Simulation summary

formula & theory & shortest Hf–C bond distance between the central atom and a ligand [Å] & longest center-to-ligand Hf-C distance [Å] & shortest Hf–O bond distance between the central atom and a ligand [Å] & longest center-to-ligand Hf-O distance [Å] & IAO charge on the central Hf [e] & Bader charge of the central Hf atom [e] \\
\hline
gaseous Hf(MeCp)(OtBu)3 & PBE0-D3(BJ) & 2.524 & 2.556 & 1.917 & 1.934 & 1.47 & 2.56 \\